Vanadium substituting for Ga in β-Ga$_2$O$_3$ (C2/m) (charge +1, spin 1/2, on the Ga site with 6 O at a mean 2.00 Å, about Cs symmetry, nucleus: Ga with 6 O at 1.92 to 2.15 Å, 3.15 Å from the atom with the most spin, mean of 2 alike) was studied in r2SCAN on HSE06 geometries, where its e²qQ/h for ⁶⁹Ga equals 12.1 MHz and its atomic spin population (Voronoi partitioning) equals 0.000 electrons.
A pair made of Zn substituting for Ga and Mn substituting for Ga in GaN (charge +1, spin 1, about Cs symmetry, nucleus: Ga with 4 N at 1.93 to 2.03 Å, 3.2 Å from the atom with the most spin) was studied in r2SCAN on HSE06 geometries, where its e²qQ/h for ⁶⁹Ga equals 25.1 MHz and its atomic spin population (Voronoi partitioning) equals 0.007 electrons.